First-principles data

| Formula | Symmetry | Functional | Electrons per atom (filled shells, Te 5s) | Band centre from the valence band top (filled shells, Te 5s) [eV] | Electrons per atom (filled shells, Te 5p) | Band centre from the valence band top (filled shells, Te 5p) [eV] | Electrons per atom (filled shells, Se 4p) | Band centre from the valence band top (filled shells, Se 4p) [eV] |
|---|---|---|---|---|---|---|---|---|
| SrTeSe$_{2}$ | Pm | r²SCAN+rVV10 | 1.9 | -11.06 | 3.8 | -3.04 | 4.8 | -2.49 |